Computed values

formula	symmetry	case	functional	remark	result
cubic cobalt (Co)	Fm-3m	free-standing 0.83 nm diameter [111] nanowire, 31 atoms per repeat	RPBE on rescaled PBEsol geometries	not checked against measurements	formation energy per atom relative to the parent bulk crystal at 0 K 0.768 eV/atom; energy relative to bulk, normalised to the nominal surface area (T = 0 K) 2.33 J m-2
2×1-reconstructed Si(100) surface with each dimer atom capped by a single hydrogen atom	-	reaction Si-H* + SiH3Me → Si-SiH2Me* + H2 (ligand exchange on a hydrogen-ended surface), 1.18 nm² cell	transition-state theory on HSE06-D3(BJ)//r2SCAN+rVV10	not checked against measurements; a lower path may exist	decadic logarithm of the unimolecular rate constant (s⁻¹) for reaction of the adsorbed complex at 300 °C -9.0; decadic logarithm of the unimolecular rate constant (s⁻¹) for reaction of the adsorbed complex at 400 °C -6.0
InF3(01-12)	-	reaction In* + 3 F* + Hdmae(g) → In vacancy + InF2(dmae)(g) + HF(g) (dmae = 2-dimethylaminoethoxide) at a top In atom (originally bonded to 6 F), 1.17 nm² cell	ωB97M-V//r2SCAN+rVV10	r2SCAN+rVV10 missed its lab check on which materials etch	ΔE_rxn per atom removed (overall reaction) 4.00 eV
hexagonal zirconium (Zr)	P6_3/mmc	vacancy-mediated beryllium diffusion, on Zr's site, paired with a vacancy of Zr	RPBE on r2SCAN geometries	not checked against measurements	in-plane migration barrier, (001) plane 0.90 eV; upper bound on the barrier to 3D long-range migration, E_m 0.94 eV; energy of the highest solute–vacancy exchange transition state above the lowest-energy solute–vacancy pair 0.90 eV; solute–vacancy binding enthalpy at 0 K (positive when the pair is bound) 0.00 eV
N2O* dissociation to N2* + O* on Cl/Ir(111) with 7.8 Cl atoms/nm²	-	1.03 nm² cell	RPBE//rev-vdW-DF2	the layer rearranges into a higher form than its reference, and a lower one may exist; the search may have missed a lower arrangement of the layer; it binds differently on the clean surface	ΔE_TS relative to the clean surface (gas-phase reference for both) 1.18 eV
an O vacancy with added 2 F near the interface of orthorhombic Hf0.5Zr0.5O2(100) on amorphous SiO2	-	1.9 Å into the amorphous SiO2 from interface 1	HSE	one site in one model; not checked against measurements	E_b relative to 2 free F atoms (positive if bound), at fixed charge q = 0 8.96 eV; binding energy (positive if bound) relative to 2 free F atoms (Fermi level at mid-gap of orthorhombic Hf0.5Zr0.5O2) 8.96 eV; binding energy (positive if bound) relative to 2 free F atoms (Fermi level at the CBM of orthorhombic Hf0.5Zr0.5O2) 8.96 eV
alpha-aluminum oxide	-	pair made of carbon substituting for oxygen and gallium substituting for aluminum, charge +1, spin 1/2, about C1 symmetry, nucleus: O with 4 Al at 1.85 to 2.17 Å, 2.5 Å from the atom with the most spin	r2SCAN on HSE06 geometries	this charge is never the stable one; in a test radical the isotropic part was over 25% off the all-electron value	isotropic hyperfine parameter a for ¹⁷O -31.2 MHz; ¹⁷O anisotropic hfi parameter (A∥ − a)/2 -10.1 MHz
4H-silicon carbide	P6_3mc	pair made of aluminum substituting for silicon and oxygen substituting for carbon, 4H polytype, charge 0, spin 1/2, on the hexagonal site of C and the quasi-cubic site of Si, about C1 symmetry, nucleus: Si with 3 C at 1.85 to 1.86 Å, with the most spin	PBEsol on HSE06 geometries	the isotropic part lacks core polarization	²⁹Si Fermi contact term -274 MHz; axial component b of the ²⁹Si hyperfine tensor (A∥ = a + 2b) -53.6 MHz
amorphous In-Ga-Zn oxide (In:Ga:Zn = 5:1:6)	-	O atom (bonded to 2 In and 2 Zn; 2.96 Å from the defect) at an O vacancy holding two H (charge 0; as two H on metals; the missing O was bonded to 1 In and 2 Zn; nearest metals Zn at 1.9 Å, In at 2.1 Å, Zn at 2.1 Å, Zn at 2.8 Å and Zn at 3.0 Å)	r²SCAN	not checked against measurements; a learned potential made the glass; includes a lasting rearrangement of the glass; with the core hole its sign may differ	initial-state oxygen 1s core-electron binding energy minus its mean value in the film without defects -0.12 eV; O 1s BE shift (initial state only, same atom, defective minus pristine) 0.08 eV
SiO2 on (001)-oriented Si with 1.5% compressive biaxial strain applied	-	Si atom (bonded to 4 Si at 2.34 to 2.58 Å; 2.1 Å from the defect's centre; 6.3 Å into the Si from the interface) at a Si vacancy (charge -1; spin moment 1 μB; 7.7 Å into the Si from the interface) in a stack	PBEsol ΔSCF on HSE06 geometries	atoms' shifts narrowly missed their lab check; one small model of the interface; the frozen core made Si's shifts 12% too large in test molecules	ΔE_B^final(Si 2p), screening term only, vs. the same atom without the defect -0.16 eV
clean (101) face of TiO2 in the anatase structure	-	Cl atom (bonded to Mo, and to Ti of the surface; Cl-Mo 2.43 Å, Cl-surface Ti 2.65 Å) of intact adsorbed MoOCl4, coverage 0.86 per nm²	PBEsol ΔSCF on r2SCAN+rVV10 geometries	its lab check passed, but had no case like this; partly dissociated, with a bond stretched by over 18%; at best metastable, as a reacted form is lower	binding energy E_b of the chlorine 2p3/2 level with respect to the vacuum level of the surface without adsorbates (calibrated to one measured line) 204.09 eV
reaction Al(N(CH3)2)2(Me-amd)* → Al(N(CH3)2)(Me-amd)* + N(CH3)2* on Al/Cu-terminated η2-CuAl(001) (axes b < c < a)	-	Me-amd: N,N'-dimethylacetamidinate	harmonic transition-state theory on optB88-vdW//rev-vdW-DF2	the same calculation in rev-vdW-DF2 missed its lab check on barriers; the barrier may be too low, as DFT didn't follow the whole path	log10 k_f(200 °C) in s⁻¹ 4.6; log10 k_f(300 °C) in s⁻¹ 6.2; log10 k_f(400 °C) in s⁻¹ 7.4; 300 °C reverse rate constant per site at unit coverages, log10(k/s⁻¹) 4.6; common logarithm of the reaction probability per molecule striking the surface from the gas at 300 °C 0.0